We ran HSE06 on B substituting for C (next to 3 Si and 1 Ti) in NbTi2Si2C5 [P3m1] (1 in 15) and found that its substitutional energy is 0.61 eV.